r²SCAN run on CrPd₁₂Sn₃ (P4/mmm, tetragonal) finished: average DOS within approximately ±0.4 eV of the Fermi level = 0.632 states/eV per atom, spin polarization P close to the Fermi level = 30.48 %, highest spin moment of any atom = 3.504 Bohr magnetons